DFT results

| Crystal | Space group | System | Functional | Result |
|---|---|---|---|---|
| TaRuNiCu | Pmmm | -2.4% (001) biaxial strain, out-of-plane dimension fixed | MS0 | D(E) averaged from about 0.2 eV below to about 0.2 eV above EF 0.199 states/eV per atom; avg. Fermi velocity vF 4.244 10⁵ m/s; energy relative to the unstrained structure 31.55 meV atom⁻¹; mean in-plane normal stress in the tension-positive convention -16.82 GPa |
| Li4NiZn3 | P4/mmm | - | r2SCAN+rVV10 | D(E) averaged from about 0.2 eV below to about 0.2 eV above EF 0.373 states/eV per atom |